Calculated properties

| formula | case | functional | remark | result |
|---|---|---|---|---|
| single Ga atom on suspended single-layer 1T-ZrS₂ with one V_S in the top face | landing site when arriving from above | r2SCAN+rVV10 | - | electrons lost by Ga according to Bader charge analysis 0.31 e; distance of closest approach between Ga and S atoms 2.60 Å; distance of closest approach between Ga and Zr atoms 3.37 Å |
| amorphous InGaZnO₄ bearing 6.9 OH groups per square nanometer | Ga atom (in Cl2Ga; bonded to 2 Cl, and to 2 O of the surface) of reacted GaCl3 (split into Cl2Ga (on O) and Cl (on Zn)), at a coverage of 0.86/nm² | r2SCAN on r2SCAN+rVV10 geometries | one small patch, and a learned potential made the glass; the surface is metastable, as it has a lower form; other products may be lower | ground-state QTAIM charge of Ga 1.75 e; Bader charge of Ga with the core hole (hole charge included) 2.09 e; screening electrons gained by the adsorbate with the core hole (Bader count, which overstates charge transfer) 0.29 |
| hydroxylated wurtzite ZnO(0001), with 5.6 bridging OH per nm² | Ga atom (in C4H10Ga; bonded to 2 C, and to 2 O of the surface) of the adsorbed product of the step O-H* + GaEt3 → O-GaEt2* + C2H6, coverage 0.92 per nm² | r2SCAN on r2SCAN+rVV10 geometries | the slab has an unscreened polarization field; the product may have lower forms | ground-state QTAIM charge of Ga 1.49 e; Bader charge of Ga with the core hole (hole charge included) 1.79 e; screening electrons gained by the adsorbate with the core hole (Bader count, which overstates charge transfer) 0.28 |
| monoclinic Ga₂O₃ | complex of a nitrogen substitutional on oxygen and an oxygen vacancy (NO–VO), defect charge -1, O sites with CN = 3 (host O–Ga 1.84–1.94 Å) and CN = 4 (host O–Ga 1.87–2.07 Å) | r2SCAN | - | Bader charge of one Ga atom 2.9 Å from the defect center 1.30 e; Bader charge of one O atom 3.0 Å from the defect center -1.29 e; Bader charge of one O atom 3.1 Å from the defect center -1.32 e; Bader charge of one Ga atom 3.2 Å from the defect center 1.93 e; Bader charge of one O atom 3.3 Å from the defect center -1.31 e; 4-atom average of the O net atomic charge (Bader) at 3.8 Å from the defect center -1.30 e |